Calculated properties

We ran MACE-MPA-0 (machine-learned potential) on GaGe2MgY (P3m1) and found that its formation enthalpy is -0.44 eV per atom.
We ran r²SCAN on chalcopyrite CuGaS2 (I-42d) and found that its formation enthalpy is -0.72 eV per atom.